compound; case; theory; r(In–N_leaving) [Å]; imaginary frequency (absolute value) [cm^-1]
second transition state for cleavage of the In–N bond in the InN cluster model In(NH2)2(NH3)-NHIn(NH2)2(NH3) by HF2⁻ in water; "3 further explicit waters, etchant at 1 mol/L, a path on which the metal first binds the new group; at this point: In-N breaks"; B3LYP-D4/C-PCM; 3.038; 122